DFT results

r²SCAN+rVV10 with HSE06 band edges gives Al$_{4}$C$_{3}$(0001) with a NaCl(100) overlayer a valence band offset ΔE$_{v}$ (positive if lower in Al$_{4}$C$_{3}$) of -3.29 eV and a conduction band offset ΔE$_{c}$ (positive if lower in Al$_{4}$C$_{3}$) of 1.25 eV.